DFT results

Q: What does PBEsol+U give for a (110)-oriented surface of monoclinic ZnLiKO2 (No. 12) (film 9.4 angstroms in thickness) (remark: doubtful: it includes the strain energy of another functional's geometry)?
A: The specific surface energy is 0.98 J m⁻².

Q: What does DFT (r2SCAN) give for a Ga_Sn center in trigonal SnIrCa (No. 157) (1 out of 9)?
A: The DOS within ~0.4 eV of E_F is 0.453 states/eV per atom.